second transition state of Si-O bond breaking during aqueous etching of SiO2 with HF (modeled by the Si(OH)3-OSiH3 cluster), 3 further explicit waters, etchant at 1 mol/L, associative path; at this point: H transfer by B3LYP-D4/C-PCM → Si(central)–O(leaving) bond length 1.822 Å, imaginary frequency magnitude 513 1/cm
polar orthorhombic (Pca21) HfO2 with Sr on 3.12% of the cation sites and compensating vacancies on 1.56% of the O sites, stress-free, one quasi-random Hf31SrO63 cell, lowest unconstrained path found for polarization reversal in 32 formula units by HSE06 on r²SCAN+rVV10 geometries → calculated energy gap (at the transition state) 5.4 eV
4H-carborundum, B_C center, 4H polytype, charge 0, spin 1/2, on the quasi-cubic site of C, about C1 symmetry, nucleus: Si with 4 C at 1.88 to 1.90 Å, 4.77 Å from the atom with the most spin, mean of 2 alike by DFT-HSE06 (remark: rough, as it's sensitive to the k-mesh; the isotropic part lacks core polarization) → ²⁹Si A-tensor principal component of least magnitude 1.11 MHz, ²⁹Si principal hyperfine coupling constant (intermediate in magnitude) 11.1 MHz, ²⁹Si HF tensor principal value Aii (largest in magnitude) 11.6 MHz
gas-phase dissociation SiMe(OMe)2 → Si(OMe)2 + CH3 by r²SCAN-D4//ωB97X-D3(BJ) (remark: not checked against measurements) → ΔE_diss(0 K) 1.79 eV
a-Al2O3 (7.2 OH/nm²), reaction C2H5S* + H* → EtSH at a full inhibitor layer of ethanethiol (bound by EtSH + OH* → C2H5S* + H2O; 4.5 per nm²), 1.11 nm² of surface per supercell by transition-state theory on ωB97M-V//r²SCAN+rVV10 (remark: r2SCAN+rVV10 missed its lab check on layers' densities and losses; one patch of a glass that a learned potential made; the slab has a lower form; with estimated vibrations) → Arrhenius activation energy for product desorption into the gas phase at 250 °C 1.06 eV, log10 of the rate coefficient for desorption of the gaseous product in s⁻¹ at 250 °C 7.1
bixbyite diindium trioxide, Cu_In center, charge +1, spin 3/2, on the In site with 6 O at a mean 2.18 Å, about C1 symmetry, nucleus: O with 1 Cu at 2.08 Å and 3 In at 2.16 to 2.22 Å, 2.08 Å from the atom with the most spin by r²SCAN on HSE06 geometries (remark: the ground state is unsure; in a test radical the isotropic part was over 25% off the all-electron value) → isotropic ¹⁷O HFCC -16.0 MHz, ¹⁷O anisotropic hfi parameter (A∥ − a)/2 -8.84 MHz
fluorinated (111) surface of MgO bearing 13.1 bridging F per nm², following replacement of 2.2 O per nm² by 2 F apiece, reaction O(surface) + F2(g) → 2 F(surface) + 1/2 O2(g), periodic surface cell, 0.92 nm² in area by rev-vdW-DF2//r²SCAN+rVV10 (remark: not checked against measurements; a rebuilt layer, which a real surface needn't reach) → ΔEr averaged over coverage from 0 to this value -3.89 eV
bare Cu(111), band of the N-C stretch of C bonded to two C and N (mixed with the skeletal bend at C bonded to two C and N; C-C stretch of CH bonded to two C; one mode per cell) at the reacting site after the step aniline → NHPh* + H* (aniline dissociates at a bond to H), 0.9 nm² cell by r²SCAN+rVV10 (remark: not checked against measurements; the product may have lower forms) → surface-normal component of the infrared intensity per cell 2.3 km/mol
bilayer GaSe (parallel, AbbA BccB stacking), planes listed from the bottom, A/B/C for anions, doped via symmetric top and back gates, Fermi-Dirac smearing of 300 K, coordinates frozen, lower vacuum potential subtracted from upper, both extrapolated to halfway between the outermost atoms by r²SCAN+rVV10 (remark: this method missed its lab check) → potential jump when doped with 3×10¹³ e⁻/cm² 0.4 mV
Ta2O5 (amorphous), reaction Ta-O + HF → Ta-F + H-O of one molecule with one Ta-O bond, single 2.06 Å bond picked for low TS energy, attacked Ta 5-fold coordinated by O, leaving O 2-fold coordinated by Ta, bond angle at that O 139° by r²SCAN on r²SCAN+rVV10 geometries (remark: the same calculation in r2SCAN+rVV10 missed its lab check on reaction energies; a learned potential made the glass; other bonds change too; the search is unsure in glasses with a metal; the attacked bond doesn't fully break) → reaction energy ΔE referenced to the isolated molecule and the bare glass, negative if favorable -0.68 eV
bare (100)-oriented TiN surface, ordered monolayer of the thiol C11H24S (R-SH → RS* + ½ H2, R = undecyl), packing density 4.48 molecules/nm², 2 per supercell by optB88-vdW on rev-vdW-DF2 geometries (remark: not checked against measurements) → reaction energy per molecule relative to the uncoated surface and gas-phase molecules (negative = favorable) -2.51 eV
3-atom Ag nanocluster on the CH3-capped Si(111) surface, one CH3 per top Si atom, lowest total energy among the structures sampled, no cluster-surface reaction by r²SCAN+rVV10 (remark: this method missed its lab check; may include a change of the surface itself) → single-atom removal energy, referenced to an isolated adatom on the surface 1.04 eV